According to DFT (PBEsol), Hf2TiSnZn2N2 (No. 38) (remark: doubtful: the cell and its end members may not have kept one structure) has a ΔH_mix relative to HfTiZnN (Cmcm) and HfSnZnN (Cmcm) of 246.5 meV/atom.